Formula & Space group & System & Theory & Theoretical minimum vertical band gap [eV] \\
\hline
wurtzite-derived Mg$_{2}$N$_{3}$P & - & - & r2SCAN+D3(BJ) & 5.088 \\
Lu2OSeF2 & R-3m & - & DFT-HSE06 & 3.784 \\
Al$_{7}$As$_{3}$P$_{4}$ & R3m & - & DFT-HSE06 & 3.066 \\
Ge$_{2}$MgP$_{4}$Zn & I$\bar{4}$ & - & HSE12s & 2.058 \\
Al$_{2}$Se$_{4}$Te & I4/m & - & evGW0@r2SCAN & 3.100 \\
Al5As4Sb & I-4m2 & +1% uniaxial strain along [001], other dimensions held & DD-RSH-CAM & 1.921 \\
BBaBiO$_{4}$ & C2/m & - & DFT-HSE06 & 4.631 \\
Rb5H4Cl & Immm & - & SOGGA & 3.032 \\
ordered Ge$_{0.5}$Si$_{0.5}$C & P$\bar{6}$m2 & uniaxial strain ∥ [11$\bar{2}$0]: +1% & PBEsol+D3(BJ)+SOC & 1.623 \\
Ga$_{2}$MgSe$_{2}$Te$_{2}$ & C2 & - & DFT-HSE06 & 2.366 \\
NbO$_{6}$ScSr$_{2}$ & C2/m & - & SCAN0 & 5.664 \\
AlBSe$_{4}$Zn & I$\bar{4}$ & - & DFT-HSE06 & 3.278 \\